Computed values

At the r2SCAN level, the (010) surface plane of ordered Sc₀.₅In₀.₅N (space group Pmmn) (6.9 Å film) shows an electron affinity (EA) of 2.59 eV.
According to optB88-vdW, the (112̄0) surface plane of Li₂FCl (space group P3m1) (10.7 Å film) has an electron affinity (EA) of 2.00 eV.
At the PBE level, the (100) surface plane of perovskite GdScO₃ (11.5 Å film) shows an electron affinity (EA) of 2.82 eV.
Experiment gives Cs2O (R-3m) an electron affinity of 0.6 eV (n-type). According to HSE06@PBE, the (112̄0) surface plane of anti-CdCl2-type Cs₂O (18.6 Å film) has an electron affinity (EA) of 1.18 eV.
According to LDA, the (112̄0) surface plane of ScAlO₃ (space group R3c) (10.1 Å film) has an electron affinity (EA) of 3.04 eV.
According to r2SCAN+D3(BJ), the (010) surface plane of CaZrS₃ (space group Pnma) (7.4 Å film) has an electron affinity (EA) of 4.01 eV.
According to HSE06@PBE, the (010) surface of Ge2STe (space group Cm) (8.1 Å film) has an electron affinity (EA) of 3.79 eV.
According to HSE06, the (112̄0) surface plane of ordered AlP₀.₈As₀.₂ (space group R3m) (7.8 Å film) has an electron affinity (EA) of 4.09 eV.